DFT results

With r2SCAN+SOC, we obtain for hexagonal SrPdMg (P-6m2) (on the lattice of SrPdIn) a DOS near EF (about ±0.2 eV) of 0.424 states/eV per atom and a Fermi-surface average of vF of 6.678 10⁵ m/s.
Calculations on CoBi2O6 (P-31m) with PBEsol (remark: doubtful: two programs disagree under PBEsol) yield a DOS near EF (about ±0.2 eV) of 0.518 states/eV per atom and a largest single-site spin moment (m_max) of 2.171 Bohr magnetons.
With HSE06, we obtain for hexagonal CaPtP (P-6m2) a DOS near EF (about ±0.2 eV) of 0.323 states/eV per atom and a Fermi-surface average of vF of 8.499 10⁵ m/s.
Calculations on hexagonal AgIn2 (P63/mmc) with PBEsol+D3(BJ) yield a DOS near EF (about ±0.2 eV) of 0.329 states/eV per atom.
With optB86b-vdW, we obtain for orthorhombic Pt5Al3 (Cmmm) a DOS near EF (about ±0.2 eV) of 0.307 states/eV per atom.
With HISS, we obtain for cubic W3Ag (Pm-3m) a DOS near EF (about ±0.2 eV) of 0.388 states/eV per atom and a Fermi-surface average of vF of 8.143 10⁵ m/s.
With LDA, we obtain for tetragonal FeSb2 (iron diantimonide) (I4/mcm) a DOS near EF (about ±0.2 eV) of 0.842 states/eV per atom, a spin polarization ratio near the Fermi energy of -41.85 % and a largest single-site spin moment (m_max) of 2.306 Bohr magnetons.
Calculations on trigonal SnGe4C (P3m1) with HSE06 yield a DOS near EF (about ±0.2 eV) of 0.146 states/eV per atom.
Calculations on TaNi2B4 (Immm) with r2SCAN yield a DOS near EF (about ±0.2 eV) of 0.368 states/eV per atom.
Calculations on B2 cobalt aluminide (+3.6% shear strain between [110] and [001]) with HSE06 yield a DOS near EF (about ±0.2 eV) of 0.199 states/eV per atom, a Fermi-surface average of vF of 3.592 10⁵ m/s, a strain energy Es of 7.682 meV/atom and a τ of 6.170 GPa.
Calculations on Li2MgIn (Fm-3m) with HSE06 yield a DOS near EF (about ±0.2 eV) of 0.259 states/eV per atom and a Fermi-surface average of vF of 11.73 10⁵ m/s.
With LAK, we obtain for orthorhombic Nb4AsP3 (Pmm2) (-3% biaxial strain in the (001) plane) a DOS near EF (about ±0.2 eV) of 0.146 states/eV per atom.